First-principles data

At the PBEsol level, a FePd₂Zn(1 1 0) slab [P4/mmm] (3.9 Å film) shows a mean nearest-neighbor separation of 2.533 angstrom, a height difference between the highest and lowest nuclei in the film of 2.159 angstrom and a closest atom–atom distance of 2.498 angstrom.